{"compound": "AlAs2Ga2P", "space_group": "Imm2, no. 44", "system": "-1% isotropic strain within the (010) plane", "method": "SevenNet-0 (machine-learned potential)", "cell volume per atom [Å³ per atom]": 22}
{"compound": "Y4Au3Sb", "space_group": "I4/mmm", "method": "PET-MAD-S 1.6 (machine-learned potential)", "cell volume per atom [Å³ per atom]": 24}
{"compound": "InO4W", "space_group": "P-3m1, no. 164", "system": "-2% isotropic strain within the (10-10) plane", "method": "GGA-PBEsol", "cell volume per atom [Å³ per atom]": 18}
{"compound": "Rh7Au", "space_group": "Fm-3m", "method": "BLYP", "cell volume per atom [Å³ per atom]": 15}